| Formula | Symmetry | Case | Theory | Remark | Result |
|---|---|---|---|---|---|
| CoLuGe3 | I4mm | - | DFT (PBEsol) | - | density of states within about 0.2 eV of the Fermi level 0.289 states/eV per atom; shear modulus (Hill average) 43.97 GPa; Young's modulus (Hill average) 116.7 GPa; elastic constant C11 182.3 GPa; elastic constant C12 73.86 GPa; elastic constant C13 79.68 GPa |
| theta-CuAl2 | - | - | r2SCAN+D3(BJ) | - | density of states within about 0.2 eV of the Fermi level 0.311 states/eV per atom |
| Mo2CoAg | Pmm2 | - | DFT (r2SCAN) | - | density of states within about 0.2 eV of the Fermi level 0.834 states/eV per atom; mean Fermi velocity 3.265 10⁵ m/s |
| Rh7Sn3 | C2/m | at 3 GPa | DFT (PBEsol) | - | density of states within about 0.2 eV of the Fermi level 0.639 states/eV per atom |
| ZnSbAs | P3m1 | -4.5% biaxial strain in the (0001) plane, other dimensions held | hybrid DFT (HSE06) | - | density of states within about 0.2 eV of the Fermi level 0.271 states/eV per atom; mean Fermi velocity 11.58 10⁵ m/s |
| SnIn2Au6Sb | P-6m2 | - | DFT (r2SCAN) | - | density of states within about 0.2 eV of the Fermi level 0.452 states/eV per atom |
| VNbTi2Si4 | Pmmm | biaxially strained by -3% in the (010) plane | hybrid DFT (HSE06) | - | density of states within about 0.2 eV of the Fermi level 0.307 states/eV per atom |
| Tl4CsH5 | R-3m | - | vdW-DF3-opt2 | - | density of states within about 0.2 eV of the Fermi level 0.159 states/eV per atom |
| ordered EuS0.5Te0.5 | P4/mmm | +3% uniaxial deformation along [100] | DFT (r2SCAN) | doubtful: the average over energy may be far from the value at the Fermi level itself, and can even change the other way | density of states within about 0.2 eV of the Fermi level 1.769 states/eV per atom |
| Zn5Ag | Cmmm | biaxially strained by +1.2% in the (001) plane | DFT (PBEsol) | - | density of states within about 0.2 eV of the Fermi level 0.283 states/eV per atom; mean in-plane stress, positive in tension 1.401 GPa |
| Sn2In2Ag3 | I4mm | +2% (001) biaxial strain, out-of-plane dimension fixed | SCAN | - | density of states within about 0.2 eV of the Fermi level 0.308 states/eV per atom |
| InMnTa2 | P4/mmm | - | AM05 | - | density of states within about 0.2 eV of the Fermi level 0.694 states/eV per atom; elastic constant C11 371.3 GPa; elastic constant C12 87.58 GPa; elastic constant C13 103.3 GPa; elastic constant C33 260.8 GPa; Poisson's ratio (Hill average) 0.316 |
| RuPtGeSi | Pm | - | SCAN | - | density of states within about 0.2 eV of the Fermi level 0.102 states/eV per atom |
| Al5Ni3 | C2/m | - | WC | - | density of states within about 0.2 eV of the Fermi level 0.326 states/eV per atom |
| CoIrScGe | F-43m | - | DFT (PBEsol) | - | density of states within about 0.2 eV of the Fermi level 0.340 states/eV per atom; mean Fermi velocity 4.240 10⁵ m/s; spin polarisation near the Fermi level 83.52 %; largest spin moment on one atom 0.959 μB |
| bcc Ag | - | at p = 10 GPa | hybrid DFT (HSE06) | - | density of states within about 0.2 eV of the Fermi level 0.239 states/eV per atom; mean Fermi velocity 16.04 10⁵ m/s |
| Pt5W | P4/mmm | - | OFR2 | - | density of states within about 0.2 eV of the Fermi level 1.188 states/eV per atom |
| Ni2RuW5 | P-4m2 | - | DFT (LDA) | - | density of states within about 0.2 eV of the Fermi level 0.835 states/eV per atom |
| Mg2CoZn3 | R-3m | +3.6% shear strain between [11-20] and [1-100] | AM05 | - | density of states within about 0.2 eV of the Fermi level 0.519 states/eV per atom |
| hexagonal Co3N | - | collinear AFM, moments changing sign from one (0001) plane to the next | WC | - | density of states within about 0.2 eV of the Fermi level 1.453 states/eV per atom; largest spin moment on one atom 0.796 μB |
| AlIrLu | P-62m | biaxially strained by -3.6% in the (0001) plane | DFT (PBEsol) | - | density of states within about 0.2 eV of the Fermi level 0.783 states/eV per atom; mean in-plane stress, positive in tension -2.687 GPa |
| Ti4CuNi | P4/mmm | - | r2SCAN+rVV10 | - | density of states within about 0.2 eV of the Fermi level 0.623 states/eV per atom |
| Zr2SiC | P63/mmc | - | BEEF-vdW | - | density of states within about 0.2 eV of the Fermi level 0.372 states/eV per atom |
| In2CuAu2Pd | P3m1 | - | DFT (r2SCAN) | - | density of states within about 0.2 eV of the Fermi level 0.242 states/eV per atom |